First-principles data

Compound  Space group  System  Theory  Remark  Result  experiment
Ru2GeO  No. 187  -  DFT-PBEsol  -  formation energy per atom -0.02 eV atom⁻¹  -
HfTiSe4  C2/m  -0.75% biaxial strain in the (001) plane  DFT (LDA)  -  computed E_gap 0.00 eV  -
Ga2PAs  No. 115  (100) plane strained biaxially by +1%, remaining dimensions unchanged  DFT-r2SCAN  -  computed minimum direct energy gap 1.378 eV  GaP0.5As0.5 (alloy, F-43m): smallest direct gap = 2.04 eV (polycrystal, 1e+17 carriers per cm³, 300 K, electroreflectance)
NaTiNBr  No. 160  +3% (0001) biaxial strain  AM05  doubtful  electronic DOS in a window of about ±0.2 eV centered on the Fermi energy 0.380 states/eV per atom; near-E_F spin polarization 90.37 %  -
MgCu3O4  P3m1  -  DFT-PBEsol  -  average volume per atom 11.3 A^3/atom  -
CuAl5  R-3c  -  EAM (force field)  -  average volume per atom 16.0 A^3/atom  -
Zr8CN7  No. 12  -  DFT-PBE  -  electronic DOS in a window of about ±0.4 eV centered on the Fermi energy 0.314 states/eV per atom; Hill shear modulus 154.4 GPa; Hill Young's modulus E_H 382.9 GPa  -
MgZnO2  No. 31  -  DFT-PBE  -  lowest optical phonon frequency at Γ (imaginary shown as negative) 78.19 cm⁻¹  -
InGaS2  No. 187  -  PBE+D3(BJ)  -  m_e* 0.16 m0  -
TiCrN2  P2/m  -  MACE-MPA-0 (machine-learned potential)  -  Hill shear modulus 93.25 GPa; Hill Young's modulus E_H 245.3 GPa  -
CaCd2PSb  P3m1  -  MACE-MPA-0 (machine-learned potential)  -  average volume per atom 26.2 A^3/atom  -
TiMoN2  No. 166  -  DFT-r2SCAN  -  average volume per atom 9.8 A^3/atom  -